Computed values

Compound, Symmetry, Method, Result, measured
cubic PbZrO3, Pm-3m, DFT (r2SCAN), E_onset (α = 10 μm⁻¹) 3.658 eV; reflectance at 589 nm 20.01 %; optical constant n at 589 nm 2.619; imaginary part of the refractive index at 589 nm 0.000; optical constant n at 193 nm 2.543; imaginary part of the refractive index at 193 nm 1.954, "PbZrO3 (Pbam): refractive index 2.18 (at 589 nm, middle principal value)"
Hf3SnPb2O9, Cmmm, DFT-PBEsol, E_onset (α = 10 μm⁻¹) 3.079 eV; reflectance at 589 nm 25.27 %; optical constant n at 589 nm 3.021; imaginary part of the refractive index at 589 nm 0.049; imaginary part of the refractive index at 193 nm 2.130, -